Simulation summary

ZrMoN2 [P-3m1] | GGA-PBE | formation energy: -0.8 eV/atom